Calculated properties

With DFT-r2SCAN, we obtain for the complex formed by a Si atom occupying a Hf lattice site and a Si atom occupying a Hf lattice site in o-HfO2 in Pca2_1 a complex binding energy for (Si_Hf–Si_Hf) (q = +1) formed from Si_Hf (q = 0) + Si_Hf (q = +1) (energy cost of separating the pair) of 1.08 eV, a complex binding energy for (Si_Hf–Si_Hf) (q = 0) formed from Si_Hf (q = 0) + Si_Hf (q = 0) (energy cost of separating the pair) of 0.95 eV and a complex binding energy for (Si_Hf–Si_Hf) (q = -2) formed from Si_Hf (q = -1) + Si_Hf (q = -1) (energy cost of separating the pair) of 1.58 eV.
With DFT-HSE06, we obtain for the complex formed by a Hf atom occupying an Al lattice site and a Hf atom occupying an Al lattice site in α-Al2O3 (remark: some electrons of Hf_Al–Hf_Al(-3) may be the host's own; some electrons of Hf_Al(-2) may be the host's own) a complex binding energy for (Hf_Al–Hf_Al) (q = -3) formed from Hf_Al (q = -2) + Hf_Al (q = -1) (energy cost of separating the pair) of 1.95 eV.
Calculations on the complex formed by interstitial H and a C atom occupying an O lattice site in beta-Ga2O3 with DFT-r2SCAN (remark: the host may rearrange around C_O(+2)) yield a complex binding energy for (C_O–H_i) (q = +3) formed from C_O (q = +2) + H_i (q = +1) (energy cost of separating the pair) of 0.09 eV.
Calculations on Ta on Hf's site next to Y on Hf's site in HfZrO4 in Pc (an ordered alloy) with DFT-HSE06 (remark: the host may rearrange around Y_Hf(+1)) yield a complex binding energy for Fermi level at the host's own trapped hole's level (energy cost of separating the pair) of -0.08 eV.